Calculated properties

At the r²SCAN+rVV10 level, H5O7InP2 (P63mc, No. 186) shows an electron effective mass of 0.66 electron masses.